DFT results

HSE06 run on amorphous ZrO₂ film on amorphous Al₂O₃, Zr atom (bonded to 6 O at 2.01 to 2.15 Å; 2.2 Å from the defect's centre; 4.7 Å into the amorphous ZrO2 from the other interface) at an O vacancy (charge +2; 5.5 Å into the amorphous ZrO2 from the interface) in a stack (remark: one small model of the interface; includes a wider rearrangement of the stack) finished: intrinsic-atomic-orbital (IAO) charge of Zr (ground state) = 1.55 e